CrAl2, (001) film, about 12 Å thick, with Mg for the outermost Al | PBEsol+DMFT | theoretical bandgap 0.00 eV
Sn2Ti2Sc2N (space group I4/mmm) | TASK | density of electronic states g(E) within roughly 0.2 eV on either side of the Fermi level 0.701 states/eV per atom
InTi8(100) (space group I4/mmm), 13.3 Å thick | HSE06 (remark: doubtful: it includes the strain energy of another functional's geometry) | specific surface energy 2.34 J m-2
Cu2AgPd3 (space group P4/mmm), neutral copper-site vacancy, periodic cell with 24 atoms | r2SCAN | average displacement of first-nearest-neighbor atoms away from the defect site -0.070 Å | maximum displacement of a host atom from its unrelaxed position 0.080 Å
CoGa2Al6 (space group P31m) | r2SCAN | density of electronic states g(E) within roughly 0.4 eV on either side of the Fermi level 0.269 states/eV per atom
Co2Pt2NiAl (space group P4mm) | EAM (force field) (remark: doubtful: it relaxed to a cell whose proportions differ from the given one's by over 8%) | bulk modulus K 151 GPa
In7GaGeP7 (space group P1), middle pair | r2SCAN | defect pairing energy (negative when pairing is favourable) -0.004 eV
CoFe3Mn(010) (space group Imm2), 3.5 Å thick | r2SCAN (remark: doubtful: the result may owe much to the strain of another method's geometry) | largest atomic spin magnetic moment 3.793 μ_B
Nb10Si7 (space group P-31m), arsenic-on-silicon substitution (6-fold site), 1 of 14 replaced | HSE06 | substitution energy E_sub -0.02 eV
α-GeSe (space group Pnma), tin-on-selenium substitution, 1 of 16 replaced | r²SCAN+rVV10 | substitution energy E_sub 2.08 eV
Sn2TaS4Se2 (space group P1), neutral tin-site vacancy (next to 3 S and 3 Se), periodic cell with 36 atoms | r2SCAN | density of electronic states g(E) within roughly 0.4 eV on either side of the Fermi level 0.125 states/eV per atom
Ti2ZrGeO8(100) (space group Cmm2), 9.7 Å thick | BEEF-vdW | VBM depth below vacuum 7.66 eV
Fe4Mo (space group I4/m) | PBEsol | density of electronic states g(E) within roughly 0.4 eV on either side of the Fermi level 0.797 states/eV per atom | spin polarization near EF 5.59 % | largest atomic spin magnetic moment 2.190 μ_B
MgCd2SnO4 (space group Amm2), neutral Mg-on-Cd antisite, 32-atom cell | DSH | theoretical electronic gap between occupied and empty levels 1.661 eV
hcp Mg, neutral vacancy, 36-atom cell, μi = μi(pure element) | PET-OMat-S (machine-learned potential) | E_f 0.85 eV; vs measured: Mg (hcp, P63/mmc): vacancy formation energy 0.89 eV (one of two values listed)
Ga2In4P5As (space group Cm) | HSE06 | theoretical largest Eg near the Fermi energy 1.402 eV | theoretical electronic gap between occupied and empty levels 1.402 eV